{"formula": "Y2Ir3PtSi4", "sg": "P-4m2, #115", "xc": "r2SCAN", "400–700 nm absorption cross section per volume of a sphere in water in the small-particle limit [μm²/μm³]": 21, "700–1350 nm absorption cross section per volume of a sphere in water in the small-particle limit [μm²/μm³]": 5.8}